{"formula": "CoCl2···CH4 precursor complex on the gas-phase oxidative-addition pathway to CoH(CH3)Cl2", "case": "quartet", "xc": "ωB97M-V//ωB97X-D3(BJ)", "remark": "not checked against measurements", "298 K enthalpy referenced to the isolated reactants [kJ mol⁻¹]": -6.1}
{"formula": "decomposition of adsorbed CCHCH2CCCHCHC to adsorbed CCH2CHC and adsorbed CCHCHC on Rh(211) with 5.6 preadsorbed O atoms per nm²", "case": "1.07 nm² cell", "xc": "RPBE//rev-vdW-DF2", "remark": "the layer rearranges into a higher form than its reference, and a lower one may exist; the barrier may be too high, as the path starts above the reactants' lowest state; the saddle has no imaginary mode on a rigid slab; the surface itself rearranges; the search may have missed a lower arrangement of the layer", "reverse activation energy relative to the separately adsorbed products [eV]": 1.60}
{"formula": "hexagonal VN (vanadium mononitride)", "sg": "P-6m2, hexagonal", "case": "silicon-on-nitrogen substitution, rich limits set by the pure elements or spontaneous vacancies, ignoring other compounds", "xc": "r²SCAN", "remark": "not checked against measurements", "Si impurity formation energy in the V-rich limit, referenced to bulk Si [eV]": 4.31, "Si impurity formation energy in the N-rich limit, referenced to bulk Si [eV]": 7.02}
{"formula": "hydroxylated wurtzite ZnO(0001), with 5.6 bridging OH per nm²", "case": "C atom (in CH3Zn; bonded to 3 H and Zn) of the adsorbed product of the step O-H* + ZnMe2 → O-ZnMe* + CH4, coverage 0.92 per nm²", "xc": "HSE06 ΔSCF on r2SCAN+rVV10 geometries", "remark": "not checked against measurements; the slab has an unscreened polarization field; the product may have lower forms", "core-level C 1s binding-energy shift (relative to C bonded to 3 H and Zn in gaseous ZnMe2) [eV]": -2.41}
{"formula": "O vacancy in the near-interface region of amorphous SiO2 on a single MoS2 layer", "case": "3.2 Å into the amorphous SiO2 from interface 1, total charge 0, reaction: Si-Si + H2 → Si-H + H-Si", "xc": "RPBE", "remark": "one path at one site in one model; may include a change elsewhere in the stack; not checked against measurements", "energy of the reaction-path starting point relative to the neutral site and H2 at infinite separation [eV]": 0.11, "apparent reaction barrier measured from the isolated neutral site and gaseous H2 [eV]": 2.48, "energy of the reaction-path end point relative to the neutral site and H2 at infinite separation [eV]": -0.42}
{"formula": "inward phosphorus diffusion at RuAl(100) (Al-terminated)", "case": "1.4 P atoms/nm², from its most stable site on the surface to that 2.15 to 4.3 Å deep", "xc": "RPBE + harmonic transition-state theory on rescaled rev-vdW-DF2 geometries and vibrations", "remark": "not checked against measurements; the saddle leads to a state with a displaced host atom", "lg(k/s⁻¹) at 200 °C": -30.8, "lg(k/s⁻¹) at 300 °C": -23.3, "lg(k/s⁻¹) at 400 °C": -18.0}
{"formula": "trigonal V2N (divanadium nitride)", "sg": "P-31m, trigonal", "case": "molybdenum-on-vanadium substitution, rich limits set by the pure elements or spontaneous vacancies, ignoring other compounds", "xc": "RPBE on r2SCAN geometries", "remark": "not checked against measurements", "Mo impurity formation energy in the V-rich limit, referenced to bulk Mo [eV]": 1.06, "Mo impurity formation energy in the N-rich limit, referenced to bulk Mo [eV]": -0.21}
{"formula": "amorphous gallium-zinc oxide (1:2 Ga:Zn)", "case": "metal with the most spin at an O vacancy (charge +1)", "xc": "r²SCAN", "remark": "not checked against measurements; a learned potential made the glass; this method's Ga and In couplings were 30 to 70% too small in two measured radicals; the isotropic part lacks core polarization; such forms are almost never the stable ones; some sites may ionize in a larger cell", "isotropic ⁶⁹Ga hyperfine coupling, mean over 21 sites where that is Ga [MHz]": 1699, "lowest isotropic ⁶⁹Ga hyperfine coupling constant among 21 sites where that is Ga [MHz]": 792, "maximum ⁶⁹Ga A_iso over 21 sites where that is Ga [MHz]": 3578, "1σ spread of ⁶⁹Ga A_iso over 21 sites where that metal is Ga [MHz]": 649, "isotropic ⁶⁹Ga hyperfine coupling (mean over the 16 sites where it's bonded to 3 O) [MHz]": 1666}